First-principles data

With HSE06, we obtain for the hafnium–yttrium complex (HfAl–YAl) in corundum (aluminum(III) oxide) (charge 0, spin 1/2, about C3 symmetry, nucleus: O with 4 Al at 1.86 to 1.99 Å, 3.42 Å from the atom with the most spin, mean of 3 alike) an isotropic part of the ¹⁷O hyperfine tensor of -2.57 MHz, an anisotropic part b of the ¹⁷O hyperfine interaction (A∥ = a_iso + 2b) of -0.46 MHz, an oxygen-17 quadrupole coupling constant (QCC) of 2.24 MHz, a η_Q of 0.44, a local spin population from Voronoi analysis of 0.007 electrons and a N_p↑ − N_p↓ in the atom's PAW sphere of 0.001 electrons.

Calculations on gadolinium substituting for bismuth (GdBi) in Bi1 Sb1 Te3 in P2/m (ordered alloy, elemental reference states for all atomic chemical potentials) with rev-vdW-DF2 with HSE06 band edges (remark: an unsure finite-size correction; the guest's 4f shell is frozen; not checked against measurements) yield a ΔH_f (E_F = E_VBM + E_g/2) of -2.75 eV and a most stable charge state with the Fermi level at midgap of 0.00 e.

Calculations on copper substituting for tin (CuSn) in rutile tin(IV) oxide in P42/mnm (charge 0, spin 3/2, about C2v symmetry, nucleus: O with 1 Cu at 2.08 Å and 2 Sn at 2.22 Å, 2.08 Å from the atom with the most spin) with PBEsol on HSE06 geometries (remark: the ground state is unsure) yield an isotropic part of the ¹⁷O hyperfine tensor of -23.0 MHz, an anisotropic part b of the ¹⁷O hyperfine interaction (A∥ = a_iso + 2b) of -16.6 MHz, an oxygen-17 quadrupole coupling constant (QCC) of -0.99 MHz and a local spin population from Voronoi analysis of 0.565 electrons.

With r2SCAN+rVV10, we obtain for an antiparallel MgCl2/PtSe2 heterobilayer (MgCl2 on top) sliding from AbC AcB to AbC BaC stacking (stacking sequence read from the bottom up, capital letters denote anions, lattice-matched by strain) (remark: not checked against measurements) an E_b for sliding out of AbC BaC stacking of 12.93 meV per unit cell, an area-normalised sliding barrier from the AbC BaC stacking of 1.114 meV Å⁻², an E_b for sliding out of AbC AcB stacking of 10.31 meV per unit cell and an interlayer shear strength τ_s out of AbC BaC stacking of 255 MPa.

Calculations on oxygen vacancy in amorphous In–Zn–O (In:Zn = 5:1) (sample #6, 174 atoms) with r2SCAN + transition-state theory (remark: a learned potential made the glass; not checked against measurements) yield a log D_0 (base 10, D_0 in cm²/s) from the Arrhenius relation D = D_0 exp(-E_a/kT), q = +2, 100 to 400 °C of -0.9.

With HISS, we obtain for C on O's site in HfO2 in Pca21 (on the O site with 4 Hf neighbours at a mean 2.18 Å, net spin 0 μB at charge +4 and 1 μB at charge +3, in a metastable form at charge +3) (remark: it has rearranged away from the named sites; this method missed its lab check) a (3+/4+) CTL above the VBM of 5.06 eV and a (3+/4+) CTL below the CBM of 1.91 eV.

Calculations on rock salt Al0.67Sc0.33N with Mg on 4.17% of the cation sites and Ti on 4.17% of the cation sites (stress-free, one quasi-random Al28Sc16Ti2Mg2N48 cell) with PBEsol (remark: not checked against measurements) yield an a of 4.229 Å.

With RPBE ΔSCF on r2SCAN+rVV10 geometries, we obtain for an I atom (in HfI3; bonded to Hf) of reacted HfI4 (split into HfI3 (on Co and Si) and I (on Co and Si)) on (111)-oriented CoSi2 with a bare surface ending in the atomic planes Si, Co, Si (θ = 0.91 nm⁻²) (remark: its lab check passed, but had no case like this; other products may be lower) an I 3d5/2 binding energy (referenced to the Fermi level, calibrated to one measured line) of 619.00 eV.